Calculations on W dissolved in trigonal intermetallic Ni₂Al₃ [P-3m1] (chemical-potential range limited by precipitation of the pure elements or by vacancies forming spontaneously, without other compounds as competing phases) with RPBE on r²SCAN geometries (remark: the same calculation in r2SCAN missed its lab check; this route is in doubt) yield a Ni-rich equilibrium activation enthalpy of diffusion via V_Ni, with its most stable site as the zero of energy of 5.51 eV and an Al-rich equilibrium activation enthalpy of diffusion via V_Ni, with its most stable site as the zero of energy of 1.92 eV.
With optB86b-vdW on r²SCAN geometries, we obtain for V dissolved in cubic trinickel silicide (Ni₃Si) [Pm-3m] (chemical-potential range limited by precipitation of the pure elements or by vacancies forming spontaneously, without other compounds as competing phases) (remark: the same calculation in r2SCAN missed its lab check; this route is in doubt) a Ni-rich equilibrium activation enthalpy of diffusion via V_Ni, with its most stable site as the zero of energy of 3.95 eV and a Si-rich equilibrium activation enthalpy of diffusion via V_Ni, with its most stable site as the zero of energy of 1.81 eV.
Calculations on Ru dissolved in cubic nickel disilicide (NiSi₂) [Fm-3m] (chemical-potential range limited by precipitation of the pure elements or by vacancies forming spontaneously, without other compounds as competing phases) with r2SCAN meta-GGA (remark: this method missed its lab check; this route is in doubt) yield a Ni-rich equilibrium activation enthalpy of diffusion via V_Ni, with its most stable site as the zero of energy of 6.00 eV and a Si-rich equilibrium activation enthalpy of diffusion via V_Ni, with its most stable site as the zero of energy of 5.67 eV.